{"compound": "a-InGaZnO4 (cooling rate 270 K/ps)", "system": "O atom (bonded to 1 In, 1 Ga and 1 Zn; 3.28 Å from the defect) at an O vacancy (charge +2; the missing O was bonded to 2 In and 1 Ga; nearest metals In at 2.6 Å, In at 2.6 Å, Zn at 2.8 Å, In at 2.9 Å and Ga at 3.1 Å)", "method": "r²SCAN", "remark": "not checked against measurements; a learned potential made the glass; without the cell's charged background, about 0.2 eV higher per unit of positive charge; with the core hole its sign may differ", "initial-state contribution to the O 1s binding energy shift from the average over O atoms in the defect-free film [eV]": 0.25, "O 1s binding energy shift in the initial-state approximation, relative to the same atom without the defect [eV]": 0.43}